First-principles data

Calculations on CaAuMg2Ga [Fmm2] with PBEsol yield a mean atomic volume of 22 Å^3/atom.